Simulation summary

* amorphous indium gallium zinc oxide with an atomic ratio of In:Ga:Zn = 3:2:1, In atom (bonded to 5 O; 3.44 Å from the defect) at an O vacancy holding one H (charge +1; as H on metal; the missing O was bonded to 2 In, 1 Ga and 1 Zn; nearest metals Ga at 1.9 Å, Zn at 2.5 Å, In at 2.7 Å, In at 3.1 Å and In at 3.6 Å): LAK on r²SCAN geometries (remark: such values missed their lab check, which had only other elements; a learned potential made the glass) ¹¹⁵In quadrupole coupling C_Q (eQV_zz/h) 160 MHz
* H-free amorphous silicon oxycarbide with 9 at.% C (Si42C10O64 model), reaction Si-O + H2O → Si-OH + H-O of one molecule with one Si-O bond, arithmetic mean across 3 typical bonds: r²SCAN on r²SCAN+rVV10 geometries (remark: barely checked against measurements; the glass is a bond-switching model; probably about 0.2 eV too low, to judge by coupled cluster on molecules; at some sites the attacked bond doesn't fully break) E(TS) − E(free molecule) − E(empty glass) 1.71 eV
* reaction dmap* + HI* → Hdmap* + I* on Ni(111), Hdmap: 1-dimethylamino-2-propanol, dmap: 1-dimethylamino-2-propoxide: RPBE//rev-vdW-DF2 (remark: not checked against measurements) reaction energy with each species adsorbed separately -1.46 eV
* a-InGaZnO4 (low density, 5.24 g/cc), O atom (bonded to 2 Ga and 1 Zn; 3.79 Å from the defect) at an O vacancy holding two H (charge 0; as two H on metals; the missing O was bonded to 2 Ga and 1 Zn; nearest metals Ga at 1.7 Å, Ga at 1.9 Å, Zn at 3.4 Å, In at 3.9 Å and Ga at 4.1 Å): r2SCAN (remark: such values missed their lab check; a learned potential made the glass) C_Q(¹⁷O) 5.28 MHz, quadrupole asymmetry parameter η 0.46
* β-Si3N4(0001) with 6.0 NH2 and 6.0 NH per nm², Br atom (no bond to the surface; accepting 4 H bonds from N) of reacted HBr (split into Br (with no bond to the surface) and H (on N)), coverage 0.67 per nm²: PBEsol ΔSCF on r²SCAN+rVV10 geometries (remark: its lab check passed, but had no case like this; other products may be lower) Br 3d5/2 XPS binding energy referred to the vacuum level of the surface before adsorption and calibrated to a single measured peak 71.32 eV
* indium gallium oxide (amorphous, 1 In per 1 Ga), O atom (bonded to 3 Ga at 1.85 to 2.08 Å), sample 1, generated by quenching, no defect introduced: r2SCAN (remark: such values missed their lab check; a learned potential made the glass) C_Q(¹⁷O) 5.41 MHz, quadrupole asymmetry parameter η 0.79
* saddle point for H migration into the Sc-terminated (010) surface of ScSi, axes c < a < b, 1.7 H atoms/nm², between its most stable site up to 2.15 Å deep and that 2.15 to 4.3 Å deep: rev-vdW-DF2 (remark: run without spin, though it may be magnetic) H z-coordinate relative to the top atoms of the clean slab (positive towards vacuum) -2.50 Å, nearest-neighbor H–Si distance 1.65 Å, nearest-neighbor H–Sc distance 1.95 Å, atoms-in-molecules (AIM) charge of hydrogen -0.77 e
* sudburyite (PdSb) [P63/mmc], r2SCAN-relaxed structure: LAK + Boltzmann transport with a constant mean free path (remark: the same calculation in r2SCAN missed its lab check) weak-field ordinary Hall coefficient at 295 K with the magnetic field along the a axis -0.197 ×10⁻¹⁰ m³/C, ordinary Hall resistivity per unit field ρH/B at 295 K for weak B along c (negative for electron-like conduction) -2.11 ×10⁻¹⁰ m³/C, ordinary Hall coefficient R0 in the weak-field limit at 295 K, averaged over directions (negative for electron-like carriers) -0.836 ×10⁻¹⁰ m³/C
* a free-standing (111) film of 5 cation layers cut from polar orthorhombic (Pca21) ZrO2, polar axis c, with 3 H2O taken up on each face per 46 Å² cell: one-shot HSE06 on r²SCAN+rVV10 orbitals and geometries (remark: not checked against measurements; sensitive to the arrangement of H; the k-mesh can miss a band edge) electron affinity of the P+ face measured from the bulk EC 0.87 eV, electron affinity χ of the negatively poled surface, referenced to the bulk conduction band minimum 2.60 eV
* amorphous phase of GeO2, reaction Ge-O + HF → Ge-F + H-O of one molecule with one Ge-O bond, attack on the Ge of an GeO4 unit at one 1.73 Å bond chosen for a low saddle point, leaving O shared by 2 Ge with a bridging angle of 130°: r²SCAN on r²SCAN+rVV10 geometries (remark: barely checked against measurements; a learned potential made the glass; other bonds change too; probably about 0.2 eV too low, to judge by coupled cluster on molecules; the attacked bond doesn't fully break) E(TS) − E(free molecule) − E(empty glass) -0.10 eV, Ea (from the molecule's lowest state next to the bond) 0.41 eV
* Ga2O3 (amorphous), O vacancy (charge +1; the missing O was bonded to 3 Ga; nearest metals Ga at 1.8 Å, Ga at 1.9 Å, Ga at 2.6 Å, Ga at 3.1 Å and Ga at 3.5 Å): HSE06 (remark: not checked against measurements; a learned potential made the glass) energy with respect to the mean of the two adjacent charge states (positive means this state is never stable) 1.75 eV
* methylated amorphous SiO2 as a model for SiOCH, with 2.8 Si–CH3 nm⁻² and 1.4 OH nm⁻², reaction O-H* + RuCpEt(CO)2 → O-RuEt(CO)2* + CpH (RuCpEt(CO)2 = dicarbonyl(cyclopentadienyl)(ethyl)ruthenium), 10 Pa gas pressure, 1.45 nm² cell: transition-state theory on optB88-vdW//r²SCAN+rVV10 (remark: not checked against measurements; one patch of a glass that a learned potential made; the slab may have a lower form) kB T² d ln k_des/dT for the gaseous product at 250 °C 0.96 eV, 250 °C desorption rate constant of the gaseous product, as log10(k/s⁻¹) 8.3
* a free-standing (100) film of 6 cation layers cut from polar orthorhombic (Pca21) Hf0.5Zr0.5O2, polar axis c, Hf and Zr in alternate planes, with 1 HF taken up on each face per 26 Å² cell: one-shot HSE06 on r²SCAN+rVV10 orbitals and geometries (remark: not checked against measurements) γ_surf (mean of both faces, relative to the crystal and free HF at 0 K) 0.1 J m-2, total energy referenced to the bulk monoclinic (P21/c) crystal and isolated HF molecules at T = 0 K 89.1 meV per cation, parent-crystal ΔE vs. bulk monoclinic (P21/c) 66.1 meV per cation, binding energy per adsorbed HF relative to the pristine film (negative for favorable binding) -2.172 eV
* alpha-Al2O3 [R-3c], Br at the O position, q = +1: PBEsol smallest eigenvalue of the on-site force-constant matrix of Br 10.3 eV/Å², on-site force constant of Br along the intermediate principal axis 24.6 eV/Å², Br self-force constant along the stiffest principal axis 34.1 eV/Å²
* the reaction AlHCl* → AlH* + Cl* on Al/Rh-terminated RhAl(110): harmonic transition-state theory on r²SCAN+rVV10//rev-vdW-DF2 (remark: the same calculation in rev-vdW-DF2 missed its lab check on barriers) base-10 logarithm of the per-site reverse rate constant in s⁻¹ at 300 °C and unit coverages 11.0
* reaction Ir(C2H4)2(acac)(g) + 16 H2O(g) → Ir(s) + 9 CO2(g) + 47/2 H2(g), acac: acetylacetonate: ωB97M-V with measured sublimation enthalpies (remark: this method missed its lab check) ΔH_rxn(298 K) 6.45 eV